| crystal | space group | case | functional | result |
|---|---|---|---|---|
| InAlNSb | P3m1 | (11-20) surface, 7.9 Å film | MACE-MPA-0 (machine-learned potential) | surface energy per unit area 0.2 J m⁻² |
| Y4Sb2S3 | P-6m2 | - | DFT (PBEsol) | formation enthalpy -1.6 eV atom⁻¹ |
| Zr2Ti2CN3 | R-3m | F substituting for N (next to 3 Ti and 3 Zr), 1 in 12 | r2SCAN meta-GGA | electronic DOS in a window of about ±0.4 eV centered on the Fermi energy 0.325 states/eV per atom |
| InGaAl2O6 | R3 | - | TPSS | theoretical largest E_g near the Fermi energy 3.042 eV; theoretical energy separation between the highest filled and lowest empty states 3.042 eV |